Calculated properties

| formula | case | functional | remark | binding energy to a neighbouring Hf vacancy (positive if they attract) [eV] |
|---|---|---|---|---|
| amorphous Hf41Si11N48 with one Hf atom replaced by Nb | averaged over the different sites | PBEsol on r2SCAN geometries | not checked against measurements; a learned potential made the glass; sites were chosen for an easy hop of the host's atom | -0.23 |